Calculated properties

the (010) ordered Hg0.5Cd0.5Te surface [#31] (outermost layer HgTe, subsurface HgTe, from the bulk band edges) was studied in HSE, where its ionization potential equals 5.4 eV.

the (01-11) Ba3O9SrTa2 surface [#164] (outermost layer Ba, subsurface O, from the bulk band edges) was studied in HSE, where its ionization potential equals 4.8 eV.

the (110) HgP2 surface [#33] (outermost layer Hg, subsurface HgP2, from the bulk band edges) was studied in HSE, where its ionization potential equals 5.2 eV.

The (100) surface of Cu2SiS3 [Cmc21] (ending in CuS over SiS, from the bulk band edges) was studied in HSE, where its ionization potential equals 5.7 eV.

the (010) alpha-MnMoO4-type CrO4V surface (outermost layer 2 O (out of 6 O), subsurface Cr, half a layer of V, 4 O (out of 6 O) and Cr2V2O4, from the bulk band edges) was studied in r²SCAN+U, where its ionization potential equals 6.8 eV.

Within HSE, the (010) Cu3OPSe3 surface [#8] (outermost layer Cu, subsurface Se, from the bulk band edges) is found to have an ionization potential of 5.7 eV.

the (01-15) delafossite CuO2Sc surface [#166] (outermost layer half a layer of Cu, subsurface ScO2, from the bulk band edges) was studied in r²SCAN, where its ionization potential equals 4.6 eV.

The (10-11) surface of Eu3As2S8 [R-3c] (ending in Eu over S, from the bulk band edges) was studied in HSE, where its ionization potential equals 5.0 eV.

the (110) F5Ir surface [#15] (outermost layer F, subsurface F and F, from the bulk band edges) was studied in r²SCAN+rVV10, where its ionization potential equals 8.6 eV.

Within HSE, the (001) ordered In0.125Ga0.875N surface [#8] (outermost layer InGaN2, subsurface Ga2N2, from the bulk band edges) is found to have an ionization potential of 5.7 eV.

The (001) surface of Ti3Pt4Bi2Sb2 [I-42m] (ending in half a plane of Pt over TiBi2, from the bulk band edges) was studied in r²SCAN, where its ionization potential equals 4.7 eV.

the (111) pyrite-type O2Sn surface [#205] (outermost layer 3 O, subsurface Sn4O2, from the bulk band edges) was studied in HSE, where its ionization potential equals 9.2 eV. As measured, O2Sn (P42/mnm) has an ionisation energy of 8.6 eV.

Within r²SCAN, the (100) FOY surface [#14] (outermost layer F, subsurface Y, from the bulk band edges) is found to have an ionization potential of 7.2 eV.

The (001) surface of SrCuSbOSe2 [P21/m] (ending in Cu over Se, from the bulk band edges) was studied in r²SCAN, where its ionization potential equals 5.0 eV.

Within r²SCAN, the (100) CdCu2S2Se2Si surface [#5] (outermost layer half a layer of Cu, subsurface SeS, from the bulk band edges) is found to have an ionization potential of 4.9 eV.

the (110) luzonite-type In0.25Ga0.75N surface (outermost layer InGaN2, subsurface N, from the bulk band edges) was studied in HSE, where its ionization potential equals 5.9 eV.

Within r²SCAN, the (10-11) surface of ZnP2N4 [R-3] (ending in ZnN3 over PN, from the bulk band edges) is found to have an ionization potential of 7.1 eV.

Within r²SCAN, the (010) LaN2OTa surface [#69] (outermost layer La2N2, subsurface O, from the bulk band edges) is found to have an ionization potential of 2.6 eV.

Within HSE, the (20-1) surface of Ag2In2SeS3 [C2] (ending in S over In, from the bulk band edges) is found to have an ionization potential of 6.3 eV.

The (001) surface of SrLa2Ta2N6 [I4/mmm] (ending in half a plane of Sr over 2 N, from the bulk band edges) was studied in HSE (remark: The ionisation energy lies outside the usual range, so it may be wrong), where its ionization potential equals 1.3 eV.

Within r²SCAN, the (1-10) F4MgSn surface [#2] (outermost layer half a layer of Sn2F2, subsurface F, from the bulk band edges) is found to have an ionization potential of 6.3 eV.

Within HSE, the (100) H8K2N4Zn surface [#2] (outermost layer 3 H (out of 4 H), subsurface half a layer of N, N, H (out of 4 H) and Zn, from the bulk band edges) is found to have an ionization potential of 5.1 eV.

Within HSE, the (110) surface of RuSi2 [Cmce] (ending in Si over Si and Si, from the bulk band edges) is found to have an ionization potential of 4.8 eV.

the (102) CdCu4S8Sn2Zn surface [#111] (outermost layer Cu2CdSnS4, subsurface S, from the bulk band edges) was studied in r²SCAN, where its ionization potential equals 5.5 eV.

the (010) ordered CuTe0.5S1.5 surface [#9] (outermost layer CuS, subsurface S, from the bulk band edges) was studied in HSE, where its ionization potential equals 5.2 eV.

the (101) In4P6S18 surface [#14] (outermost layer 2 S (out of In2P2S6), subsurface PS3 (out of InP2S6), InPS3 (out of InP2S6), In2P2S4 (out of In2P2S6) and InP2S6, from the bulk band edges) was studied in r²SCAN+rVV10, where its ionization potential equals 6.5 eV.

Within r²SCAN, the (110) CoCr4NiS8 surface [#216] (outermost layer 2 S, subsurface 2 Cr, from the bulk band edges) is found to have an ionization potential of 5.9 eV.

Within HSE, the (-111) BaF12Sb2 surface [#2] (outermost layer F, subsurface half a layer of F, F, Sb, F, 2 F and Ba, from the bulk band edges) is found to have an ionization potential of 11.9 eV.

the (13-1) CrP4 surface [#15] (outermost layer P, subsurface 2 P, from the bulk band edges) was studied in r²SCAN, where its ionization potential equals 4.8 eV.

the (02-21) EuO6RhSr3 surface [#167] (outermost layer O, subsurface SrEuO (out of SrEuO2) and O, from the bulk band edges) was studied in r²SCAN, where its ionization potential equals 3.3 eV.

the (110) ordered Rb0.5Li0.5F surface [#15] (outermost layer Li, subsurface F, from the bulk band edges) was studied in HSE, where its ionization potential equals 8.3 eV.

Within r²SCAN, the (010) BaNdS6Sn2 surface [#26] (outermost layer S, subsurface S and Ba, from the bulk band edges) (remark: 4f levels left out) is found to have an ionization potential of 5.5 eV.